Computed values

compound; case; theory; remark; ¹⁷O quadrupole coupling constant (C_Q) [MHz]
In-Ga-O in the amorphous phase (In:Ga at. ratio 2:1); "O atom (bonded to 3 Ga; to 1 In and 2 Ga without the defect; 2.16 Å from the defect) at an O vacancy (charge 0; the missing O was bonded to 2 In and 2 Ga; nearest metals In at 1.8 Å, Ga at 1.8 Å, In at 2.1 Å, Ga at 2.3 Å and Ga at 3.7 Å)"; HSE06 on r²SCAN geometries; "such values missed their lab check; a learned potential made the glass"; 5.78